We ran r2SCAN+rVV10 on the (110) surface of ZnHfN2 in Pna21 (remark: may be polar) and found that its specific surface energy is 2.02 J/m2. We ran r2SCAN+rVV10 on BaCdCl<sub>4</sub> in P4/nbm and found that its volume is 29.0 Å³ per atom. When CdSb<sub>2</sub>O<sub>6</sub> in P-31m is calculated with r2SCAN, the volume is 12.9 Å³ per atom. When interstitial He in MoNiP2 in P63/mmc is calculated with r2SCAN, the ΔM<sub>tot</sub> of the cell on adding one He atom is 0.00 μB. When Ti6Ni7Ga16 in Fm-3m (temperature: 1200) is calculated with PET-MAD, by classical dynamics, the average linear CTE (300–1200 K, MD with a universal MLIP) is 17.4 ppm/°C. When In<sub>2</sub>AsS in P4/mmm is calculated with r2SCAN+rVV10, the proportion of the equilibrium crystal habit covered by {001} faces is 16 %. We ran r2SCAN on ErNi4Ge in No. 65 and found that its elastic shear modulus is 75 GPa and its Young modulus is 196 GPa. When a (101)-oriented Ag<sub>4</sub>Bi<sub>2</sub>O<sub>5</sub> surface in Pnna is calculated with r2SCAN+rVV10, the electron affinity E<sub>ea</sub> calculated with a semilocal XC functional is 3.03 eV and the ionization potential (semilocal DFT) is 5.01 eV.